First-principles data

BaMg5As4 (P-3m1, trigonal) by r²SCAN => maximum phonon frequency 334 cm^-1, zone-center wavenumber νLO of the highest longitudinal mode 303 cm^-1, average phonon frequency 174 cm^-1, Debye temperature θD from the average phonon frequency 335 K, max. phononic bandgap width 0 cm^-1, vibrational energy at 0 K 32.4 meV per atom